I41md NbAs(001) on I-42m Cu2HgGeS4(001) by r²SCAN+rVV10 with HSE06 band edges (remark: this method failed a lab check: a barrier's change between two metals on one substrate) -> φ_Bn 0.416 eV, φ_Bp 0.667 eV